Pt$_{2}$Al$_{3}$ (P-3m1, No. 164), random vacancies on the Pt sublattice, c = 6.0/100 per lattice site, or 15% relative to Pt sites only, static ions, directional average by r2SCAN + Kubo-Greenwood on PBEsol geometries (remark: not checked against measurements; over 15% unsure, as the sampled cells differ; spin-orbit coupling, which is left out, would probably raise it) => ρ$_{res}$ 58.3 μΩ·cm, residual electrical resistivity normalized by defect concentration 9.7 μΩ cm per % of sites
B-niobium pentoxide (C2/c, No. 15), interstitial phosphorus atom by DFT-HSE06 (remark: this charge state isn't settled) => d$_{min}$(P–O), q = +5 1.68 Å, d$_{min}$(P–O), q = +4 1.67 Å, d$_{min}$(P–O), q = +2 1.57 Å, d$_{min}$(P–O), q = -1 1.78 Å